Simulation summary

Task: estimate the r²SCAN+rVV10 result for an unsupported 6-cation-layer (100) slab cleaved from ferroelectric o-ZrO2 (Pca21) (polar c axis, coverage of 3 H2O per 26 Å² on each face) (remark: not checked against measurements; some molecules are loosely bound and turn easily; sensitive to the arrangement of H).
Answer: mean Bader charge of H2O bound to no cations (at the face with the lower vacuum level) -0.02 e

Q: What does r²SCAN+rVV10 give for a free-standing (011) film of 8 cation layers cut from polar orthorhombic (Pca21) Hf0.5Zr0.5O2 (polar axis c, Hf and Zr in alternate planes, with 5 H2O taken up on each face per 37 Å² cell) (remark: not checked against measurements)?
A: The mean Bader charge of H2O bound to no cations (at the polarization's negative face) is 0.00 e, the average M–H2O bond length for H2O attached to 1 metal center at the P− surface is 2.25 Å and the avg. Bader partial charge of H2O (bound to 1 cation, negative polar surface) is 0.01 e.